crystal, symmetry, case, method, remark, result
the gas-phase insertion GaF3 + GeH2 → Ga(GeH2F)F2, -, -, ωB97X-D3(BJ), -, "r_Ga–F (broken bond, product geometry) 3.35 Å; Ga-F Mayer BO (cleaved bond, product) 0.03; d(Ga–Ge) of the new bond in the product 2.41 Å; MBO of the newly formed Ga–Ge bond in the product 0.93; d(Ge–F) of the new bond in the product 1.75 Å; MBO of the newly formed Ge–F bond in the product 0.92"
amorphous In-Ga-Zn-O (In:Ga:Zn = 2:3:1), -, "In atom (bonded to 5 O; to 6 O without the defect; 2.15 Å from the defect) at an O vacancy (charge +2; the missing O was bonded to 4 In; nearest metals In at 2.2 Å, In at 2.4 Å, In at 2.6 Å, Ga at 2.7 Å and In at 2.8 Å)", HSE06 on r2SCAN geometries, "such values missed their lab check, which had only other elements; a learned potential made the glass", quadrupole coupling constant C_Q of ¹¹⁵In -339 MHz
HfSiO4, I41/amd, "Bi on Hf's site, charge -1", r²SCAN, -, q_Bader(O) averaged over 4 atoms 2.3 Å from the defect center -1.48 e; q_Bader(O) averaged over 4 atoms 2.4 Å from the defect center -1.49 e; q_Bader(Si) averaged over 2 atoms 3.0 Å from the defect center 3.19 e; q_Bader(Hf) averaged over 4 atoms 3.6 Å from the defect center 2.73 e; Bader effective charge of an individual Si atom at a distance of 3.7 Å from the defect center 3.19 e
α-quartz silica, -, "Sn_Si-Al_Si, charge 0, spin 1/2, about C1 symmetry, nucleus: Si with 4 O at 1.61 to 1.62 Å, 3.68 Å from the atom with the most spin", PBEsol on HSE06 geometries, "HSE06, which gave the structure, may spread the hole too far", Voronoi spin population of the atom -0.001 electrons
monoclinic zirconia, -, "Ga_Zr-Al_Zr, charge -2, atom: Ga with 5 O at 1.92 to 2.06 Å, part of the defect", PBEsol ΔSCF on r2SCAN geometries, "such values missed their lab check, which had only other elements", Ga 2p core-level binding energy shift relative to substitutional Ga on the Zr site in charge state -1 -0.11 eV
monoclinic hafnium oxide, -, "W_Hf-Si_Hf, charge -2, spin 1, about C1 symmetry, nucleus: W with 6 O at 2.02 to 2.24 Å, part of the defect and with the most spin", PBEsol on HSE06 geometries, "transition-metal guests' couplings missed their lab check; may be spin-contaminated; the orbital term is left out, and may be large; the isotropic part lacks core polarization", anisotropic ¹⁸³W hyperfine coupling constant b (A∥ = a + 2b) 2.82 MHz
reaction Co(tmeda)Cl2* → CoCl2* + tmeda* on Co/Si-terminated CoSi2(110), -, tmeda: tetramethylethylenediamine, harmonic transition-state theory on optB88-vdW//rev-vdW-DF2, "the same calculation in rev-vdW-DF2 missed its lab check on barriers; the path may rise further; only an estimate, as no saddle converged", base-10 logarithm of the forward reaction rate constant in s⁻¹ at 200 °C 6.5; base-10 logarithm of the forward reaction rate constant in s⁻¹ at 300 °C 7.8; base-10 logarithm of the forward reaction rate constant in s⁻¹ at 400 °C 8.7; log10 of the backward rate constant in site⁻¹ s⁻¹ at 300 °C and unit coverages 4.4; log10 of the reactive sticking coefficient at 300 °C 0.0
amorphous In-Zn oxide (In:Zn = 1:3), -, "O atom (bonded to 4 Zn at 1.96 to 2.05 Å), defect-free, quenched sample 5", LAK on r2SCAN geometries, such values missed their lab check; a learned potential made the glass, C_Q(¹⁷O) -1.41 MHz
S at the coincidence interface of Mo(110) with two sheets of graphene, -, "one solute atom per 1.12 nm², matched at 16:22 surface cells, rotated by 6.2°, graphene strained by -0.1% and -2.6%", rev-vdW-DF2, "the same calculation in r2SCAN missed its lab check; an idealized interface, with no sites tried inside the graphene", "solute-induced change in the work of separation per solute atom in the Rice-Wang model, solute on the Mo side after fracture (negative = embrittling) -1.73 eV"
C2H5 adsorbed on the Ru(0001) surface precovered with 11.8 × 10^14 F atoms/cm², -, 1.02 nm² cell, rev-vdW-DF2, "this method missed its lab check on clean surfaces; the layer rearranges into a higher form than its reference, and a lower one may exist", "ΔE_f [CH4(g)/H2(g) reference] 1.53 eV; change in adsorbate binding energy from the clean surface (positive = weakened, negative = strengthened) 0.79 eV"
gaseous AsH2(OH), -, name: hydroxyarsine, binary-encounter-Bethe (BEB) theory on G0W0 levels//ωB97X-D3(BJ), not checked against measurements, Maxwell-averaged electron ionisation rate coefficient ⟨σv⟩ at T_e = 2 eV 1.6e-16 m³/s; Maxwell-averaged electron ionisation rate coefficient ⟨σv⟩ at T_e = 3 eV 1.4e-15 m³/s; Maxwell-averaged electron ionisation rate coefficient ⟨σv⟩ at T_e = 5 eV 9.4e-15 m³/s; Maxwell-averaged electron ionisation rate coefficient ⟨σv⟩ at T_e = 10 eV 4.8e-14 m³/s
amorphous In-Ga-Zn-O (In:Ga:Zn = 3:2:1), -, "O atom (bonded to 2 In, 1 Ga and 1 Zn; 2.77 Å from the defect) at an O vacancy with one H 2.0 Å away (charge -1; as H on metal; the missing O was bonded to 3 In and 1 Ga; the metals nearest to the vacant site are Ga at 1.8 Å, In at 1.8 Å, In at 2.2 Å, In at 2.4 Å and Ga at 3.8 Å)", r²SCAN, "not checked against measurements; a learned potential made the glass; it may ionize in a larger cell; metals trap two of the electrons, and in HSE06 such forms are almost never as stable as charge +1; without the cell's charged background, about 0.2 eV higher per unit of positive charge; with the core hole its sign may differ", initial-state O 1s core-level shift (CLS) from the mean O binding energy in the defect-free film -0.36 eV; initial-state O 1s core-level binding energy shift relative to the same atom in the defect-free structure -0.06 eV